Calculated properties

r2SCAN+rVV10 predicts that the band of the O-C stretch of CH3 bonded to O (mixed with the bend of OH bonded to Si; skeletal bend at Si bonded to C and three O; 2 modes per cell) at the reacting site after the step O-H* + Si(nPr)(OMe)3 → O-Si(nPr)(OMe)2* + MeOH on a-SiO₂ (4.1 OH/nm²) (in-plane cell area of 1.5 nm²) (remark: such values missed their lab check in r2SCAN+rVV10; one small patch, and a learned potential made the glass; the product may have lower forms) has an intensity-weighted centroid of the harmonic frequencies of 1094 cm⁻¹.
rev-vdW-DF2 predicts that the band of the bend of OH bonded to two Al (3 modes per cell) at the reacting site after the step O-H* + SiCl4 → O-SiCl3* + HCl on α-Al₂O₃(0001) (hydroxylated, bridging OH: 15.3 nm⁻²) (in-plane cell area of 1.4 nm²) (remark: such values missed their lab check in r2SCAN+rVV10; the product may have lower forms; less sure, as it couples to atoms that were held) has an intensity-weighted centroid of the harmonic frequencies of 846 cm⁻¹.
RPBE at r2SCAN's lattice gives a phosphorus self-interstitial (Pᵢ) in 3C-gallium phosphide (charge +1, Cs symmetry, local vibrational mode: the 2nd highest of 6 found about its light atoms, mainly a stretch of Ga-P) (remark: further local modes may be missing) a harmonic vibrational frequency (64-site supercell, single k-point) of 449 cm⁻¹.
PBEsol gives the band of the rock of CH3 bonded to N (mixed with the rock of CH3 bonded to C; the lower in wavenumber of 2 such; 4 modes per cell) at the reacting site after the step O-H* + Hf(NEtMe)4 → O-Hf(NEtMe)3* + HNEtMe on fully passivated Si(100)-2×1 with one OH on each dimer atom along one side of the row and one H on each along the other (in-plane cell area of 1.2 nm²) (remark: the product may have lower forms) an intensity-weighted centroid of the harmonic frequencies of 1094 cm⁻¹.
RPBE at r2SCAN's lattice predicts that a pair made of nitrogen incorporated on the carbon sublattice and nitrogen incorporated on the carbon sublattice (NC–NC) in 4H-silicon carbide (4H polytype, charge 0, Cs symmetry, local vibrational mode: the 2nd highest of 2, in a phonon gap) (remark: its lab check passed, but had no case like this) has a harmonic frequency of 653 cm⁻¹.
PBEsol at r2SCAN's lattice predicts that a pair made of silicon incorporated on the hafnium sublattice and zirconium incorporated on the hafnium sublattice (SiHf–ZrHf) in monoclinic hafnium oxide (charge 0, C1 symmetry, local vibrational mode: the 2nd highest of 2, mainly a stretch of O-Si) (remark: its lab check passed, but had no case like this; the structure may be metastable in r2SCAN; may lie within the host's longitudinal optical band) has a harmonic frequency of 824 cm⁻¹.
r2SCAN+rVV10 gives the band of the Al-N stretch of NH2 bonded to Al (mixed with the motion of the slab's own bonds; wag of NH2 bonded to Al; the lower in wavenumber of 2 such; 11 modes per cell) on AlN(0001) surface with 75% of the surface Al sites terminated by NH₂ and 25% by NH₃ (in-plane cell area of 1.0 nm²) (remark: the slab has an unscreened polarization field) an intensity-weighted centroid of the harmonic frequencies of 653 cm⁻¹ and a harmonic wavenumber ν̃ of the deuterated analogue (D instead of H) of 616 cm⁻¹.
ωB97X-D3(BJ) predicts that gaseous CoHCl2⁺ (quartet, rearranged, cation of: dichlorohydridocobalt) has a harmonic wave number ν̃ of vibration 1 of 6 in order of increasing energy of 37 cm⁻¹, a harmonic wave number ν̃ of vibration 2 of 6 in order of increasing energy of 72 cm⁻¹, a harmonic wave number ν̃ of vibration 3 of 6 in order of increasing energy of 252 cm⁻¹, a harmonic wave number ν̃ of vibration 4 of 6 in order of increasing energy of 509 cm⁻¹, a harmonic wave number ν̃ of vibration 5 of 6 in order of increasing energy of 591 cm⁻¹ and a harmonic wave number ν̃ of vibration 6 of 6 in order of increasing energy of 2891 cm⁻¹.
HSE06 at r2SCAN's lattice gives interstitial hydrogen (Hᵢ) in cubic yttrium oxide (charge -1, C3 symmetry, local vibrational mode: the highest of 2, 2-fold degenerate) a harmonic frequency of 1134 cm⁻¹.
ωB97X-D3(BJ) predicts that gaseous RuI3⁺ (quintet, cation of: ruthenium triiodide) (remark: a ground state's spin is unsure) has a harmonic wave number ν̃ of vibration 1 of 6 in order of increasing energy of 10 cm⁻¹, a harmonic wave number ν̃ of vibration 2 of 6 in order of increasing energy of 38 cm⁻¹, a harmonic wave number ν̃ of vibration 3 of 6 in order of increasing energy of 56 cm⁻¹, a harmonic wave number ν̃ of vibration 4 of 6 in order of increasing energy of 197 cm⁻¹, a harmonic wave number ν̃ of vibration 5 of 6 in order of increasing energy of 301 cm⁻¹ and a harmonic wave number ν̃ of vibration 6 of 6 in order of increasing energy of 331 cm⁻¹.
r2SCAN+rVV10 predicts that the band of the skeletal bend at C bonded to Mo and O (mixed with the skeletal bend at Mo bonded to five C and N; the lower in wavenumber of 2 such; one mode per cell) at the reacting site after the step Mo(CO)6 → Mo(CO)5* + CO on (0001) surface of β-Si₃N₄ bearing 6.0 NH₂ and 6.0 NH per square nanometer (in-plane cell area of 1.5 nm²) (remark: such values missed their lab check in r2SCAN+rVV10; the product may have lower forms) has a harmonic vibrational frequency of 489 cm⁻¹ and a harmonic wavenumber ν̃ of the deuterated analogue (D instead of H) of 489 cm⁻¹.
r2SCAN+rVV10 predicts that a gain peak (mostly the symmetric C-H stretch of CH3 bonded to C) in the infrared difference spectrum (after less before, reacting groups only, field normal to the surface, 20 cm-1 line width) of the step Ge-H* + Hf(NEtMe)4 → Ge-Hf(NEtMe)3* + HNEtMe on Ge(100)-(2×1):H with one H bonded to each Ge of every dimer (in-plane cell area of 1.3 nm²) (remark: the product may have lower forms) has a harmonic vibrational frequency of 3017 cm⁻¹.